Calculated properties

r²SCAN+rVV10 gives the reaction C3H7O* + H* → iPrOH at a full inhibitor layer of isopropanol (bound by iPrOH + OH* → C3H7O* + H2O; 3.6 per nm²) on amorphous Al2O3 with 7.2 OH per nm² (1.11 nm² cell) (remark: one patch of a glass that a learned potential made; the slab has a lower form) a net Bader charge of the reacting Al atom at the TS of 2.58 e and a net Bader charge of the reacting H atom at the TS of 0.62 e.